Computed values

HSE06 hybrid DFT predicts that the (130) BaBiO2I surface (space group #63) (BaBiO2I termination above BaBiO2I, from the bulk band edges) has an ionization energy of 5.74 eV.
HSE06 hybrid DFT predicts that the (101) SnGe2Si surface (space group #122) (a half-occupied layer of Ge termination above Sn, from the bulk band edges) has an ionization energy of 4.52 eV.
r2SCAN meta-GGA gives the (11-2) Cu2MgSiSeS3 surface (space group #8) (Se termination above Si, from the bulk band edges) a conduction band minimum below the vacuum level of 3.61 eV.
r2SCAN+rVV10 with HSE06 band edges predicts that a sulfur-on-molybdenum antisite defect in 2H-MoSeS (remark: further charges may be stable) has a trap level E_t − E_v (0/-) of 0.75 eV, a trap depth E_c − E_t (0/-) of 0.61 eV, a trap level E_t − E_v (-/2-) of 1.30 eV and a trap depth E_c − E_t (-/2-) of 0.06 eV.